First-principles data

* the reaction Ru(acac)3* → Ru(acac)2* + acac* on Ru(0001) precovered with 5.0 O per nm², 1.59 nm² cell, acac: acetylacetonate: optB88-vdW//rev-vdW-DF2 (remark: the same calculation in rev-vdW-DF2 missed its lab check on clean surfaces' barriers; the barrier may be far too high, as the path may not begin at the reactant's lowest pose; any barrier to entering the layer is left out; DFT didn't follow the whole path) E_TS relative to the gas-phase reactant -1.56 eV
* monoclinic HfO2 (space group P21/c), In on Hf's site next to La on Hf's site, charge -1, spin 1/2, about C1 symmetry, nucleus: O with 1 Hf at 2.06 Å, 1 In at 2.08 Å, 1 O at 2.12 Å and 1 La at 2.35 Å, 2.12 Å from the atom with the most spin: DFT-HSE06 (remark: this charge is never the stable one) ¹⁷O hyperfine coupling (A_xx + A_yy + A_zz)/3 -60.7 MHz, ¹⁷O dipolar hyperfine coupling T (A∥ = a_iso + 2T) -76.6 MHz, ¹⁷O quadrupole coupling constant -7.28 MHz, η 0.65, N↑ − N↓ in the atom's Voronoi cell 0.465 electrons, l = 0 projected spin population in the atom's PAW sphere 0.011 electrons
* amorphous In-Ga-O with In:Ga = 1:2, O atom (bonded to 2 In and 1 Ga; 2.57 Å from the defect) at interstitial H (charge +1; as a hydroxyl; nearest metals Ga at 2.3 Å, Ga at 2.7 Å, In at 2.7 Å, Ga at 2.8 Å and Ga at 2.9 Å): DFT-r2SCAN (remark: such values missed their lab check; a learned potential made the glass; includes a lasting rearrangement of the glass) ¹⁷O quadrupole coupling C_Q (eQV_zz/h) 5.30 MHz, quadrupole asymmetry parameter η 0.51
* a Ga vacancy near the interface of HfO2 on GaN(0001), 4.2 Å into the GaN from interface 2, the N face, (000-1), of GaN against HfO2, at a site bonded to 4 N: DFT-HSE06 (remark: one site in one model; the defect moves or rebonds away from this site) net magnetic moment (spin only) in charge state +4 1 μB, closest N–N distance across the vacancy at charge +4 1.11 Å, maximum on-site spin moment from Hirshfeld partitioning, on N, charge state +4 0.74 μB
* gas-phase reaction Ta(CF3)Cl4 → TaCl4 + CF3: a collision-limit estimate on ωB97M(2)//PBE0-D3(BJ) (remark: not checked against measurements) upper limit of log10 k∞ (k∞ in s⁻¹) at 300 °C 0.5
* a shorted capacitor of wurtzite ZnO (0001) between Ta(110) electrodes, 8 cation planes thick, bcc Ta strained to fit the film, single domain, at the interface that the polarization points away from: r2SCAN+rVV10 (remark: not checked against measurements; an electrode reconstructed; an interface reacted) number of contacts from film O to electrode Ta, normalized by interface area 42.1 per nm², minimum d(O–Ta) across the interface (film O, electrode Ta) 2.06 Å, average O–Ta contact length (O in the film, Ta in the electrode) 2.11 Å, number of contacts from film Zn to electrode Ta, normalized by interface area 31.0 per nm², minimum d(Zn–Ta) across the interface (film Zn, electrode Ta) 2.72 Å, average Zn–Ta contact length (Zn in the film, Ta in the electrode) 2.95 Å
* amorphous oxide with a metal composition of In:Ga:Zn = 1:4:1, O atom (neighbours Ga at 1.84 Å (which has 4 O), Ga at 1.86 Å (4 O), Zn at 2.01 Å (4 O); 2.18 Å from the defect) at an O vacancy (charge +2; the missing O was bonded to 2 Ga and 1 Zn; nearest metals Ga at 2.0 Å, Ga at 2.3 Å, Ga at 2.6 Å, Zn at 2.7 Å and In at 3.4 Å): LAK ΔSCF on r2SCAN geometries (remark: not checked against measurements; a learned potential made the glass; includes a lasting rearrangement of the glass; without the cell's charged background, about 0.2 eV higher per unit of positive charge) O 1s binding energy relative to the average for oxygen in the defect-free film 0.40 eV
* amorphous oxide with a metal composition of In:Ga:Zn = 3:2:1, In atom (bonded to 5 O and 1 H; to 6 O without the defect; 2.16 Å from the defect) at an O vacancy holding one H (charge +1; as H on metal; the missing O was bonded to 2 In and 1 Ga; nearest metals Ga at 1.8 Å, In at 2.2 Å, In at 2.3 Å, In at 3.6 Å and Ga at 3.7 Å): HSE06 on r2SCAN geometries (remark: such values missed their lab check, which had only other elements; a learned potential made the glass) ¹¹⁵In C_Q -242 MHz
* low-density a-InGaZnO4 (ρ = 5.53 g/cm³), O atom (bonded to 2 In and 1 Ga; 3.67 Å from the defect) at interstitial H (charge -1; as H on metal; nearest metals Ga at 1.5 Å, Ga at 2.7 Å, Ga at 2.8 Å, Ga at 3.2 Å and Zn at 3.3 Å): DFT-r2SCAN (remark: not checked against measurements; a learned potential made the glass; usually not the lowest form at this charge; includes a lasting rearrangement of the glass; without the cell's charged background, about 0.2 eV higher per unit of positive charge; with the core hole its sign may differ) O 1s XPS binding energy shift (initial-state approximation) referenced to the mean of all O sites in the defect-free film -0.02 eV, O 1s BE shift (initial state only, same atom, defective minus pristine) -0.35 eV
* elementary step SiH3Cl* → SiH3* + Cl* on the Si termination of Mo3Si(110) at 5.9 nm⁻² I precoverage, simulation cell of 1.35 nm² in the surface plane: optB88-vdW//rev-vdW-DF2 (remark: the same calculation in rev-vdW-DF2 missed its lab check on clean surfaces' barriers) E_a from the adsorbed reactant 1.49 eV, E_TS relative to the gas-phase reactant 1.19 eV
* amorphous Ga-Zn-O with Ga:Zn = 1:1, O atom (bonded to 2 Ga and 1 Zn; 2.77 Å from the defect) at an O vacancy holding two H (charge 0; as two H on metals; the missing O was bonded to 2 Ga and 1 Zn; nearest metals Ga at 1.8 Å, Zn at 2.0 Å, Zn at 3.0 Å, Zn at 3.1 Å and Ga at 3.2 Å): DFT-r2SCAN (remark: not checked against measurements; a learned potential made the glass; includes a lasting rearrangement of the glass; with the core hole its sign may differ) O 1s XPS binding energy shift (initial-state approximation) referenced to the mean of all O sites in the defect-free film -0.18 eV, O 1s BE shift (initial state only, same atom, defective minus pristine) -0.10 eV
* zinc-blende ZnS, Li interstitial (Li_i), using elemental reference phases for the atomic chemical potentials: r2SCAN with HSE06 band edges (remark: a lower state may be missing; not checked against measurements) defect formation enthalpy with the Fermi energy at midgap -0.80 eV, ground-state defect charge for E_F − E_V = E_g/2 1 e
* AlI3* → AlI2* + I* on Al-precovered Al/Ir-terminated IrAl(110) (3.9 Al/nm²), simulation cell of 1.02 nm² in the surface plane: r2SCAN+rVV10//rev-vdW-DF2 (remark: the same calculation in rev-vdW-DF2 missed its lab check on clean surfaces' barriers; it may split as it lands) E_a from the adsorbed reactant 0.06 eV
* unfunctionalized TiN(100), ordered monolayer of the alcohol C8H18O (R-OH → RO* + ½ H2, R = octyl), 3.74 molecules/nm², 1 per cell: optB88-vdW on rev-vdW-DF2 geometries (remark: not checked against measurements) energy of reaction per attached molecule starting from the unfunctionalised substrate and the gas (negative if downhill) -2.30 eV
* saddle point for the gas-phase Al(CH3)2Cl + H2O2 → Al(CH3)(OOH)Cl + CH4 protonolysis reaction, reaction path with spin multiplicity 1: ωB97X-D3(BJ) imaginary frequency magnitude 1196 cm^-1, d(Al–H) of the additional bond between the reactants 1.81 Å, Al-H MBO (additional reactant–reactant bond) 0.14, net charge of the first reactant fragment from Hirshfeld population analysis -0.02 e
* SiMe2(NMe2)2 adsorbed on hydroxylated β-Ga2O3(010), with 5.8 terminal OH and 5.8 bridging OH per nm², coverage 0.73 per nm², intact: r2SCAN+rVV10 adsorbate charge state from Bader charge analysis (net charge, electron gain negative) 0.08 e, vacuum level shift ΔE_vac due to adsorption -0.39 eV
* β-silicon nitride, Ag-on-Si substitution (Ag_Si), charge -2, spin 1/2, about Cs symmetry, nucleus: Ag with 4 N at 2.04 to 2.09 Å, part of the defect and with the most spin: r2SCAN on HSE06 geometries N↑ − N↓ in the atom's Voronoi cell 0.391 electrons
* the reaction Mo(PhEt)2* → Mo(cyclo[C(CHCH3)CHCHCHCHCH])(PhEt)* + H* on Mo(110) precovered with 9.1 CO per nm², 1.75 nm² cell, PhEt: ethylbenzene: harmonic transition-state theory on RPBE//rev-vdW-DF2 (remark: includes a transfer of charge that depends on the cell, and is probably overstated; may be too fast, as any rise to the separated fragments isn't counted) log10 of the forward rate constant in s⁻¹ at 200 °C -22.8, log10 of the forward rate constant in s⁻¹ at 300 °C -16.8, log10 of the forward rate constant in s⁻¹ at 400 °C -12.6
* addition of one C3H2O4²⁻ to aqueous [In(C3H2O4)2(H2O)2]⁻, giving [In(C3H2O4)3]³⁻ with release of 2 H2O, ligand, in any protonation state: malonate: LC-ωPBE-D3(BJ)/SMD//B3LYP-D4 with no outer waters (remark: the same calculation in ωB97M-V/SMD missed its lab check; the method's mean absolute error on like measurements is 10.4 log units; a structure keeps a stray imaginary mode) decadic logarithm of the complexation constant at 25 °C 12.0
* MoP (space group P-6m2), Cl migration by the interstitial mechanism, on the way Cl takes a site of P and pushes that atom out, at the highest saddle for diffusion along [001], Cl next to 4 Mo and 2 P, host P displaced off the lattice sites: DFT-r2SCAN smallest ħω of the three localized Cl modes in a rigid host lattice 35 meV, ħω_2 of Cl in the frozen host (ω_1 ≤ ω_2 ≤ ω_3) 39 meV, highest vibrational mode energy ħω of Cl (host atoms fixed) 50 meV
* aqueous-phase oxidation of Si(OH)3-GeH3 (a cluster representing SiGe) at the Si-Ge bond by the ClO⁻ ion, extra explicit H2O: 3, etchant: 1 mol/L, mechanism: one-step oxidation: ωB97M-V/SMD//B3LYP-D4 (remark: this method missed its lab check; only the oxidant's O transfer was searched, and its Cl transfer may be much faster; ωB97M-V's barriers for Ge and SiGe are far above those from measured etch rates) gas-phase electronic term ΔE‡_gas of the Gibbs energy of activation at 25 °C -103.2 kJ mol⁻¹, ΔΔG‡_solv (continuum model, 25 °C) 62.6 kJ mol⁻¹, ZPE correction to the activation free energy at 25 °C 15.8 kJ mol⁻¹, thermal enthalpy contribution to the Gibbs free energy of activation at 25 °C -4.4 kJ mol⁻¹, entropic component of the activation free energy (−TΔS, 25 °C) 65.3 kJ mol⁻¹
* polar orthorhombic (Pca21) HfO2 with Sr on 3.12% of the cation sites and Ta on 6.25% of the cation sites, stress-free, one quasi-random Hf29Ta2SrO64 cell: r2SCAN+rVV10 (remark: not checked against measurements) mean high-frequency relative permittivity 4.77
* Si(111), with one OH on each top Si atom, etch step (*Si)3Si(OH) + HF(g) + H2O(g) → (*Si)2SiF(OH) + *SiH + H2O(g) (HF breaking the Si-Si back bond, with H2O as the proton's relay), 1.15 nm² cell: transition-state theory on rev-vdW-DF2//r2SCAN+rVV10 (remark: r2SCAN+rVV10 missed its lab check on barriers; a higher saddle may lie on the way) log10(k/s⁻¹) for barrier crossing from the adsorbed state at 25 °C -18.2, log10(k/s⁻¹) for barrier crossing from the adsorbed state at 250 °C -4.9, log10(k/s⁻¹) for barrier crossing from the adsorbed state at 600 °C 2.3
* zinc-blende ZnTe, Bi-on-Zn substitution (Bi_Zn), ground-state configuration in each charge state: DD-r2SCAN (remark: not checked against measurements) relaxation volume for q = +1, E_F at the VBM 32.1 Å^3, relaxation volume at charge +1, Fermi level at the bottom of the conduction band 49.0 Å^3, dE_f/dε_∥ ((001) biaxial strain, tension positive, charge state +1, E_F = E_VBM) -93 meV/%, strain coefficient of the formation energy for uniaxial stress along [110], tension positive, charge state q = +1, E_F = VBM -46 meV/%